Computed values

white tin (tin), (110) facet, 6.3 Å film
functional: DFT (PBEsol)
remark: doubtful
density of states within about 0.2 eV of the Fermi energy: 0.932 states/eV per atom

NbWS$_2$Se$_2$ [No. 187]
functional: DFT-LDA
remark: doubtful: it includes the strain energy of another functional's geometry
ΔE$_f$: -0.9 eV atom⁻¹

ordered GaP$_{0.4}$As$_{0.6}$ [No. 44]
functional: DFT (PBEsol)
volume: 22 Å3/atom

WC-type niobium mononitride(11$\bar{2}$0) surface, 4.4 Å film
functional: DFT (PBEsol)
average nearest-neighbor distance: 2.099 angstrom
film thickness (nucleus to nucleus): 2.756 angstrom
smallest interatomic separation: 2.055 angstrom

ferroelectric lithium tantalate(11$\bar{2}$0) surface, 5.2 Å film
functional: WC
remark: doubtful: it includes the strain energy of another functional's geometry
specific surface energy: 1.3 J/m²

Ni$_3$CuAl$_4$ [No. 123], Pd$_{Ni}$ (site 2 of 3), 1 in 12
functional: SevenNet-l3i5 (machine-learned potential)
remark: doubtful: it relaxed to a cell whose proportions differ from the given one's by over 8%
energy of substitution: -0.3 eV

wurtzite zinc(II) oxide(10$\bar{1}$0) surface, 8.4 Å film
functional: HSE06@PBE
electron affinity: 4.6 eV
experiment: electron affinity 4.6 eV (single crystal, (10-10) face, sputtered and annealed, extrapolated to time zero after annealing, ARUPS)

HfSeTe [No. 156], nanosheet, 4 layers
functional: MS2
remark: doubtful
E$_{vac}$ − E$_F$: 5.0 eV

phenacite-type germanium(IV) nitride
functional: DFT (PBE)
remark: doubtful: it includes the strain energy of another functional's geometry
ΔE$_f$: 0.0 eV atom⁻¹
experiment: Ge3N4 (phase not stated): formation enthalpy -65.3 kJ/mol (298 K)

GaAl$_2$B$_2$N$_5$ [No. 8]
functional: SevenNet-l3i5 (machine-learned potential)
ΔE$_f$: -0.9 eV atom⁻¹

Sn$_5$GeC$_6$ [No. 157]
functional: DFT (PBEsol)
ΔE$_f$: 0.7 eV atom⁻¹

Ge$_3$Si$_2$C [No. 156], C$_{Si}^{0}$ (site 1 of 2), 24-atom cell
functional: GFN1-xTB (tight binding)
density of states within about 0.4 eV of the Fermi energy: 0.146 states/eV per atom